DFT results

CuAl<sub>3</sub>Te<sub>5</sub> (P1) by r2SCAN => calculated least direct gap 2.04 eV
Zr<sub>3</sub>Co<sub>3</sub>Ge<sub>2</sub>P (P-62m) by r2SCAN => density 7.62 g/cm³, energy above competing phases 59 meV/atom, cohesive energy 5.49 eV/atom, states at Fermi level 0.44 per eV per atom